DFT results

Au2InAl3 (P-4m2) by GGA-PBEsol (remark: without LO-TO splitting) -> highest optical phonon frequency at Γ 280 cm⁻¹
CaYSe2 (P4/mmm) by DFT-LDA -> lowest optical phonon frequency at Γ (imaginary shown as negative) 86.35 cm⁻¹
Ti2ZnN MAX phase, biaxial ε_∥ = +1%, (0001) plane by HSE06 hybrid DFT -> lowest optical phonon frequency at Γ (imaginary shown as negative) 85.87 cm⁻¹
V2S5 (C2/c) by vdW-DF2 -> net spin moment 0.57 Bohr magnetons per atom
C3BrN (P21/m) by BEEF-vdW -> lowest optical phonon frequency at Γ (imaginary shown as negative) 30.62 cm⁻¹
Li2InAlSeS3 (P1), +0.8% biaxial strain in the (001) plane by BEEF-vdW -> energy relative to the unstrained structure 0.340 meV/atom, ⟨σ_∥⟩ (tension positive) 0.332 GPa
HfTiTe4 (I-4m2) by GGA-PBEsol -> density of states N(E) averaged over approximately E_F ± 0.4 eV 0.615 states/eV per atom, polycrystalline shear modulus in the Voigt-Reuss-Hill approximation 26.70 GPa, aggregate Young's modulus Y (VRH) 64.70 GPa, maximum zone-centre phonon frequency ω_max of the modelled cell 205.9 cm⁻¹, ν_H 0.212, speed of sound (longitudinal, polycrystalline) 3.162 km/s
AgAlSe2 (P-4m2), biaxial ε_∥ = +1.5%, (001) plane by r2SCAN meta-GGA -> energy relative to the unstrained structure 2.200 meV/atom, ⟨σ_∥⟩ (tension positive) 0.965 GPa